{"formula": "gas-phase EI fragmentation AlBr2I + e⁻ → [AlBrI]⁺ + Br + 2e⁻", "xc": "ωB97M-V//ωB97X-D3(BJ)", "remark": "not checked against measurements", "0 K thermochemical limit for the reaction [eV]": 11.44}
{"formula": "electron ionization of gaseous Ru(CO)4(N2) with neutral loss of Ru(CO)3(N2) to leave CO⁺ and 2 free electrons", "xc": "r²SCAN-D4//ωB97X-D3(BJ)", "remark": "not checked against measurements", "0 K thermochemical limit for the reaction [eV]": 15.15}
{"formula": "the gas-phase ion-pair formation e⁻ + Mg(allyl) → Mg⁺ + allyl⁻ + e⁻", "xc": "B2GP-PLYP-D3(BJ)//ωB97X-D3(BJ)", "remark": "not checked against measurements", "0 K thermochemical limit for the reaction [eV]": 7.66}
{"formula": "reaction ScCl3(OH2)(g) + e⁻ → ScCl2(OH2)⁻(g) + Cl(g)", "xc": "B2GP-PLYP-D3(BJ)//ωB97X-D3(BJ)", "remark": "not checked against measurements", "0 K thermochemical limit for the reaction [eV]": 4.45}
{"formula": "the gas-phase dissociative electron attachment e⁻ + CF2ICF2I → CF2ICFI + F⁻", "case": "parent molecule: tetrafluoro-1,2-diiodoethane", "xc": "B2GP-PLYP-D3(BJ)//ωB97X-D3(BJ)", "remark": "not checked against measurements", "0 K thermochemical limit for the reaction [eV]": 1.34}
{"formula": "gas-phase dissociative ionization e⁻ + Pd(allyl)H → Pd(allyl)⁺ + H + 2 e⁻", "xc": "PBE0-D3(BJ)//ωB97X-D3(BJ)", "remark": "not checked against measurements", "0 K thermochemical limit for the reaction [eV]": 9.01}
{"formula": "gas-phase dissociative ionization e⁻ + GaCl3(PMe3) → GaCl2(PMe3) + Cl⁺ + 2 e⁻", "xc": "r²SCAN-D4//ωB97X-D3(BJ)", "remark": "not checked against measurements", "0 K thermochemical limit for the reaction [eV]": 17.45}
{"formula": "gas-phase ion-pair formation e⁻ + WO(OMe) → W(OMe)⁺ + O⁻ + e⁻", "xc": "ωB97M-V//ωB97X-D3(BJ)", "remark": "not checked against measurements", "0 K thermochemical limit for the reaction [eV]": 13.19}
{"formula": "the gas-phase dissociative ionization e⁻ + RuCpEt(CO)2 → RuCpEt(CO)⁺ + CO + 2 e⁻", "xc": "r²SCAN-D4//ωB97X-D3(BJ)", "remark": "not checked against measurements", "0 K thermochemical limit for the reaction [eV]": 8.82}
{"formula": "the gas-phase dissociative electron attachment e⁻ + ZnMeI → ZnI + CH3⁻", "xc": "PBE0-D3(BJ)//ωB97X-D3(BJ)", "remark": "not checked against measurements", "0 K thermochemical limit for the reaction [eV]": 3.03}
{"formula": "reaction TaCl4(NH2)(g) + e⁻ → TaCl3(NH2)⁻(g) + Cl(g)", "xc": "r²SCAN-D4//ωB97X-D3(BJ)", "remark": "not checked against measurements", "0 K thermochemical limit for the reaction [eV]": 2.79}
{"formula": "the gas-phase dissociative ionization e⁻ + SnH2F → SnHF⁺ + H + 2 e⁻", "xc": "PBE0-D3(BJ)//ωB97X-D3(BJ)", "remark": "not checked against measurements", "0 K thermochemical limit for the reaction [eV]": 10.81}
{"formula": "gas-phase EI fragmentation CrOBr2 + e⁻ → [CrBr2]⁺ + O + 2e⁻", "xc": "PBE0-D3(BJ)//ωB97X-D3(BJ)", "remark": "not checked against measurements", "0 K thermochemical limit for the reaction [eV]": 13.76}
{"formula": "gas-phase dissociative ionization e⁻ + SiMe2(iPr) → SiMe(iPr) + CH3⁺ + 2 e⁻", "xc": "ωB97M-V//ωB97X-D3(BJ)", "remark": "not checked against measurements", "0 K thermochemical limit for the reaction [eV]": 12.34}
{"formula": "reaction SiH2(NiPr2)(g) + e⁻ → SiH2(g) + NiPr2⁻(g)", "xc": "CCSD(T)//ωB97X-D3(BJ)", "remark": "not checked against measurements", "0 K thermochemical limit for the reaction [eV]": 2.09}
{"formula": "gas-phase dissociative ionization e⁻ + iBu → Me2C=CH2 + H⁺ + 2 e⁻", "case": "parent molecule: isobutyl radical", "xc": "ωB97M-V//ωB97X-D3(BJ)", "remark": "not checked against measurements", "0 K thermochemical limit for the reaction [eV]": 14.71}
{"formula": "the gas-phase ion-pair formation e⁻ + Ta(NtBu)(NMe2) → Ta(NtBu)⁺ + NMe2⁻ + e⁻", "xc": "B2GP-PLYP-D3(BJ)//ωB97X-D3(BJ)", "remark": "not checked against measurements; a ground state's spin is unsure", "0 K thermochemical limit for the reaction [eV]": 10.16}
{"formula": "the gas-phase dissociative ionization e⁻ + SnFCl3 → SnFCl2⁺ + Cl + 2 e⁻", "xc": "B2GP-PLYP-D3(BJ)//ωB97X-D3(BJ)", "remark": "not checked against measurements", "0 K thermochemical limit for the reaction [eV]": 12.56}
{"formula": "gas-phase dissociative ionization e⁻ + MoO2EtCl → MoO2Et⁺ + Cl + 2 e⁻", "xc": "ωB97M-V//ωB97X-D3(BJ)", "remark": "not checked against measurements", "0 K thermochemical limit for the reaction [eV]": 12.49}
{"formula": "reaction C2H3F(g) + e⁻ → CHF(g) + CH2⁻(g)", "case": "parent molecule: fluoroethylene", "xc": "ωB97M-V//ωB97X-D3(BJ)", "remark": "not checked against measurements", "0 K thermochemical limit for the reaction [eV]": 6.27}
{"formula": "electron ionization of gaseous Si(SiH3)Cl with neutral loss of SiCl to leave SiH3⁺ and 2 free electrons", "xc": "ωB97M-V//ωB97X-D3(BJ)", "remark": "not checked against measurements", "0 K thermochemical limit for the reaction [eV]": 10.45}
{"formula": "gas-phase dissociative electron attachment e⁻ + SiCl(NMe2)3 → SiCl(NMe2)2⁻ + NMe2", "xc": "ωB97M-V//ωB97X-D3(BJ)", "remark": "not checked against measurements", "0 K thermochemical limit for the reaction [eV]": 2.55}
{"formula": "the gas-phase dissociative electron attachment e⁻ + CCl3O → COCl2⁻ + Cl", "case": "parent molecule: trichloromethoxy radical", "xc": "B2GP-PLYP-D3(BJ)//ωB97X-D3(BJ)", "remark": "not checked against measurements", "0 K thermochemical limit for the reaction [eV]": -2.08}
{"formula": "the gas-phase dissociative ionization e⁻ + CClBrI2 → CClBrI⁺ + I + 2 e⁻", "xc": "ωB97M-V//ωB97X-D3(BJ)", "0 K thermochemical limit for the reaction [eV]": 9.30}
{"formula": "electron-impact ion-pair formation from gas-phase Zn(NCO)2 yielding Zn(NCO)⁺ and NCO⁻", "xc": "r²SCAN-D4//ωB97X-D3(BJ)", "remark": "not checked against measurements", "0 K thermochemical limit for the reaction [eV]": 9.93}
{"formula": "Cl⁻ formation from gaseous NCl2 by electron-induced ion-pair dissociation, leaving NCl⁺", "xc": "ωB97M-V//ωB97X-D3(BJ)", "remark": "not checked against measurements", "0 K thermochemical limit for the reaction [eV]": 9.19}
{"formula": "the gas-phase ion-pair formation e⁻ + AuBr3 → AuBr2⁺ (rearranged) + Br⁻ + e⁻", "xc": "PBE0-D3(BJ)//ωB97X-D3(BJ)", "remark": "not checked against measurements; a ground state's spin is unsure", "0 K thermochemical limit for the reaction [eV]": 7.91}
{"formula": "electron-impact ion-pair formation from gas-phase Ru(CO)(PF3) yielding Ru(CO)⁺ and PF3⁻", "xc": "B2GP-PLYP-D3(BJ)//ωB97X-D3(BJ)", "remark": "not checked against measurements; a ground state's spin is unsure", "0 K thermochemical limit for the reaction [eV]": 10.03}
{"formula": "H⁻ formation from gaseous InH(NH2)2 by electron-induced ion-pair dissociation, leaving In(NH2)2⁺", "xc": "PBE0-D3(BJ)//ωB97X-D3(BJ)", "remark": "not checked against measurements", "0 K thermochemical limit for the reaction [eV]": 8.96}
{"formula": "gas-phase dissociative ionization e⁻ + IrCp(CO)(PH3) → Ir(CO)(PH3)⁺ + Cp + 2 e⁻", "xc": "B2GP-PLYP-D3(BJ)//ωB97X-D3(BJ)", "remark": "not checked against measurements", "0 K thermochemical limit for the reaction [eV]": 11.79}
{"formula": "the gas-phase dissociative electron attachment e⁻ + HfF4(SMe2) → HfF3(SMe2)⁻ (as loosely held pieces) + F", "xc": "r²SCAN-D4//ωB97X-D3(BJ)", "remark": "not checked against measurements", "0 K thermochemical limit for the reaction [eV]": 6.40}
{"formula": "electron ionization of gaseous GaH2(PH3) with neutral loss of GaH2 to leave PH3⁺ and 2 free electrons", "xc": "r²SCAN-D4//ωB97X-D3(BJ)", "remark": "not checked against measurements", "0 K thermochemical limit for the reaction [eV]": 10.27}